The (100) face of monoclinic BaCoTe₂O₈ (space group No. 12) (4.2 Å thick layer) was studied in DFT (PBEsol), where its total magnetic moment per atom equals 0.1 μ_B/atom.
rhombohedral Fe₂Co₃Ni₂ (space group No. 160) was studied in DFT (PBEsol), where its total magnetic moment per atom equals 1.6 μ_B/atom.
A 2D form of rhombohedral chromium(III) iodide (2 layers thick) was studied in DFT-LDA, where its total magnetic moment per atom equals 0.8 μ_B/atom.
orthorhombic CoPd (space group No. 51) was studied in DFT (PBEsol) (remark: doubtful), where its total magnetic moment per atom equals 1.1 μ_B/atom. In experiments on CoPd (Fm-3m), the saturation moment per atom is 1.16 μB (extrapolated to 0 K and infinite field, magnetic induction).